Calculated properties

Crystal  Method  Remark  Result
single V adatom on clean NiSi(010) (Pnma setting with b as the shortest axis)  r²SCAN+rVV10  the adatom is metastable, as it's lower once it enters or rearranges the surface; probably depends on the cell's size; functionals disagree on its spin; the thin slab distorts; the surface is metastable, as it has a lower form  shortest adatom–Si bond length at the global-minimum site 2.43 Å; adsorption height at the most stable site, measured from the clean surface's topmost atom 0.78 Å; Bader charge q in the most favorable site 0.94 e; adatom spin moment magnitude (Hirshfeld) at the preferred adsorption site 2.23 Bohr magnetons
one Au atom adsorbed on Si(111) with each topmost Si atom capped by a single F  r²SCAN+rVV10  may depend on the cell and k-mesh; an idealized termination  nearest-neighbor Si distance at the saddle point of the minimum-barrier hop 2.54 Å; hTS of the easiest hop (zero at the clean surface's outermost atom) -0.61 Å; adatom spin moment magnitude (Hirshfeld) at the lowest-barrier hopping saddle point 0.19 Bohr magnetons
single Ni adatom on bare CoSi2(111), ending in a Si-Co-Si trilayer  r²SCAN+rVV10  -  shortest adatom–Si bond length at the global-minimum site 2.21 Å; adsorption height at the most stable site, measured from the clean surface's topmost atom 0.61 Å; Bader charge q in the most favorable site -0.29 e; adatom spin moment magnitude (Hirshfeld) at the preferred adsorption site 0.00 Bohr magnetons